Simulation summary

- Nb<sub>2</sub>ZrN<sub>3</sub> in R32, neutral Zr vacancy, 48-atom cell, chemical potentials of the pure elements: r2SCAN+D3(BJ)-ATM+SOC (remark: doubtful: it includes the strain energy of another functional's geometry) ΔE<sub>f</sub> 3.02 eV
- HfSe<sub>2</sub> in R-3m: HSE06+D3(BJ) calculated bandgap 0.74 eV; vs measured: HfSe2 (P-3m1): band gap 1.13 eV (n-type)
- Mo<sub>4</sub>Nb, (010)-oriented film, ≈9-Å-thick layer, film plane {110} in the underlying cubic frame: hybrid DFT (HSE06) average DOS within approximately ±0.2 eV of the Fermi level 0.679 states/eV per atom
- Sr<sub>7</sub>H<sub>12</sub>Br<sub>2</sub> in P-6, neutral Br vacancy (23-fold site), supercell of 63 atoms: HLE17 total magnetization of the cell 1 μ_B, maximum spin magnetic moment on a single atom 0.021 μ_B
- Cu<sub>3</sub>Ni<sub>2</sub>Pt in P-6m2, (11-20) surface plane, 3.9 Å thick film: DFT (r2SCAN) average DOS within approximately ±0.2 eV of the Fermi level 0.685 states/eV per atom, electron spin polarization in an energy window around E<sub>F</sub> -46.25 %, maximum spin magnetic moment on a single atom 0.888 μ_B
- RuMo<sub>7</sub>N<sub>8</sub> in P3m1: DFT (PBEsol) average DOS within approximately ±0.4 eV of the Fermi level 0.391 states/eV per atom
- Co3Ni2Si5 in P4/mmm: PET-OMat-S (machine-learned potential) Hill-averaged shear modulus G<sub>H</sub> 29.74 GPa, E<sub>VRH</sub> 84.83 GPa, elastic tensor component C<sub>11</sub> 206.8 GPa, elastic tensor component C<sub>12</sub> 195.1 GPa, elastic tensor component C<sub>13</sub> 176.6 GPa, elastic tensor component C<sub>33</sub> 214.8 GPa
- Y6Bi2Sb3Te in P-1: DFT (r2SCAN) average DOS within approximately ±0.4 eV of the Fermi level 0.212 states/eV per atom
- GaRb<sub>3</sub>F<sub>6</sub> in P-1, Co-for-Ga substitution, 1 in every 4 substituted: DFT (r2SCAN) cell length a 6.248 Å, unit-cell parameter b 6.246 Å, length of lattice vector c 6.429 Å, average distance from the dopant site to its 6 nearest neighbors 1.923 Å, ΔV/V (per-atom volumes) 0.158 %
- PtMoTi<sub>3</sub> in Cmcm, (010) surface plane, 7.9 Å thick film: PET-MAD-S 1.6 (machine-learned potential) surface energy per unit area 2.21 J m⁻²
- Pd14ZnAs in Amm2, neutral Zn-on-Pd antisite (site 1 of 7), 32-atom cell, from the pure elements: optB88-vdW (remark: doubtful: it includes the strain energy of another functional's geometry) ΔE<sub>f</sub> -1.50 eV
- CV<sub>2</sub> in Pbcn, (001) surface plane, 7.5 Å thick film: r2SCAN+D3(BJ) average DOS within approximately ±0.2 eV of the Fermi level 0.548 states/eV per atom
- BiLa<sub>3</sub>O in R-3m, H-for-O substitution, 1 in every 9 substituted: DFT (r2SCAN) substitution energy 5.29 eV
- MoZrTi<sub>2</sub>SeS<sub>7</sub> in Cm: r2SCAN+rVV10 density 3.982 g/cm3, average distance from each atom to its closest neighbor 2.448 Å, cell length a 11.69 Å, unit-cell parameter b 6.949 Å, length of lattice vector c 6.018 Å, ∠(a, c) of the conventional cell 90.28 deg
- GaInS<sub>2</sub>Se in Cmc2<sub>1</sub>, 2D sheet, 2-layer slab: HSEsol electron affinity 4.43 eV
- weberite-type Ag<sub>2</sub>Te<sub>2</sub>O<sub>7</sub>: optB88-vdW average DOS within approximately ±0.4 eV of the Fermi level 0.325 states/eV per atom